CoCu2Sn2 (space group No. 187) / HSE06 hybrid DFT / lowest optical phonon at the zone centre (negative if imaginary): 105.4 cm⁻¹
Ba2N2Br (space group C2/c), -2.4% uniaxial strain along [100] / r2SCAN meta-GGA / lowest optical phonon at the zone centre (negative if imaginary): 60.80 cm⁻¹
WMoO6 (space group R3m) / r2SCAN meta-GGA / lowest optical phonon at the zone centre (negative if imaginary): -52.04 cm⁻¹
ordered RuGe0.5Sn0.5 (space group No. 123) / HSE06 hybrid DFT / lowest optical phonon at the zone centre (negative if imaginary): 117.3 cm⁻¹
ZnGa2SiAs4 (space group No. 121), biaxial ε_∥ = +1%, (100) plane / PET-OMAD-S (machine-learned potential) / lowest optical phonon at the zone centre (negative if imaginary): 74.79 cm⁻¹
Ta2PtPd (space group No. 65), under biaxial strain of +1.5% in the (001) plane, other dimensions fixed / optB88-vdW / lowest optical phonon at the zone centre (negative if imaginary): 56.52 cm⁻¹
ScGa2 (space group No. 63) / r2SCAN meta-GGA / lowest optical phonon at the zone centre (negative if imaginary): 43.80 cm⁻¹
Y4GaPS2 (space group No. 10) / DFT (PBEsol) / lowest optical phonon at the zone centre (negative if imaginary): 102.2 cm⁻¹ / electron-phonon coupling constant λ: 0.201 / electrons' mean free path at 300 K: 10.64 nm